r²SCAN+rVV10 predicts that the etch step *TiCl3 + HCl(g) → *TiCl3-Cl + H (on 1 Cl) (HCl splitting its H-Cl bond; once the site has reacted with 3 HCl) on bare anatase TiO2(001) (1.28 nm² cell) (remark: the saddle covers only a later part of the step; the surface is metastable, as it has a lower form) has a Bader charge of the reacting Ti atom at the transition state of 2.25 e, a Bader charge of the reacting O atom at the transition state of -1.06 e, a Bader charge of the reacting Cl atom at the transition state of -0.38 e and a Bader charge of the reacting H atom at the transition state of 0.39 e.